- a-HfO₂ with an OH site density of 6.7 sites/nm², reaction O-H* + HfCl4 → O-HfCl3* + HCl at a full inhibitor layer of ethanethiol (bound by EtSH + OH* → C2H5S* + H2O; 3.3 per nm²), 1.19 nm² cell: HSE06-D3(BJ)//r²SCAN+rVV10 (remark: not checked against measurements; from a constrained structure, not a true saddle; one patch of a glass that a learned potential made) ETS − E(separated reactants) -0.95 eV, surface reaction barrier starting from the adsorbed state 0.71 eV, change in transition-state energy on inhibition, inhibited minus uninhibited, most favourable site on each surface 0.82 eV
- clean (110) facet of W, reaction Mo(cht)(CO)3 → C10H7MoO3* + H* (by C-H scission; Mo(cht)(CO)3 = tricarbonyl(cycloheptatriene)molybdenum) at a full inhibitor layer of aniline (bound by aniline → C6H6N* + ½ H2; 2.0 per nm²), 1.48 nm² cell: optB88-vdW//r²SCAN+rVV10 (remark: not checked against measurements) ETS − E(separated reactants) -0.70 eV, surface reaction barrier starting from the adsorbed state 0.21 eV, change in transition-state energy on inhibition, inhibited minus uninhibited, most favourable site on each surface 4.02 eV, energy of the adsorbed products relative to the separated reactants -1.36 eV